| compound | symmetry | system | functional | volume [Å³ per atom] |
|---|---|---|---|---|
| In2Sc3GaN6 | Pm | - | LAK | 11.8 |
| Al₄Ru₅Ti | P4/mmm, #123 | at 2.5 GPa | MS-PBEl | 13.4 |
| ZrMnY₂S₆ | R3, #146 | - | HSE06 hybrid DFT | 23.0 |
| Pb₂KRbAs₂ | P3m1, #156 | - | DFT (PBEsol) | 33.5 |
| Cd₂HgSSe₂ | Imm2, #44 | - | HISS+SOC | 27.3 |
| PdGdGe | P6̄2m, #189 | - | DFT (PBEsol) | 19.2 |
| ZrCo5 | F-43m | -2.4% uniaxial strain along [111] | r2SCAN meta-GGA | 12.5 |
| Co₂PtTi | P2₁/m, #11 | - | r2SCAN meta-GGA | 13.1 |
| Mn2SnGe | I4mm | - | r2SCAN meta-GGA | 14.9 |
| Pb3Sn2HgTe6 | C2/m | - | HSE12 | 32.5 |
| Ti₈C₂N₃ | C2/m, #12 | -0.75% biaxial strain in the (001) plane | DFT (PBEsol) | 11.5 |
| CS2 | C2/c | - | DFT-LDA | 22.4 |
| LaCuZnGe2 | I-4m2 | - | HSE12 | 19.0 |
| Hf3TiO8 | I-42m | - | DFT (PBEsol) | 10.8 |
| RuTiZrPb₃O₉ | Amm2, #38 | -1.2% biaxial strain in the (100) plane | DFT (PBEsol) | 12.7 |
| Sr₂TeI₂ | R3̄m, #166 | - | SevenNet-0+D3(BJ) (machine-learned potential) | 40.7 |